Simulation summary

LAK on r2SCAN geometries predicts that an O atom (bonded to 3 In; 3.64 Å from the defect) at an O vacancy (charge 0; the missing O was bonded to 2 In and 1 Ga; nearest metals In at 1.7 Å, In at 1.9 Å, Ga at 2.0 Å, In at 3.6 Å and In at 3.8 Å) in amorphous In-Ga oxide (In:Ga = 2:1) (remark: such values missed their lab check; a learned potential made the glass) has an oxygen-17 quadrupolar coupling C_Q of 4.90 MHz.
HSE06 on r2SCAN+rVV10 geometries predicts that monoclinic (P21/c) ZrO2 (clamped to the polar phase's (011) plane at -2% biaxial strain, in its own lowest orientation) (remark: not checked against measurements) has an offset of the highest occupied level from that of the polar Pca2_1 film, aligned at the anions of -0.12 eV and a CBM relative to the polar Pca21 film's CBM, anion-aligned of -0.19 eV.
optB88-vdW//rev-vdW-DF2 predicts that dissociation of adsorbed SiF3CH3 into adsorbed CH3 and SiF3 on the (110) surface of tetragonal MoSi2, Mo/Si-terminated (remark: the same calculation in rev-vdW-DF2 missed its lab check; DFT didn't follow the whole path) has an Ea from the adsorbed reactant of 0.95 eV and a saddle-point energy with respect to the gaseous reactant of 0.47 eV.
rev-vdW-DF2 predicts that subsurface N interstitial at the Si-terminated ZrSi2(021) surface (axes c < a < b, 1.6×10¹⁴ N atoms/cm², most stable site at most 2.58 Å deep) (remark: a host atom moved far off its site) has a shortest N–Zr distance of 2.43 Å.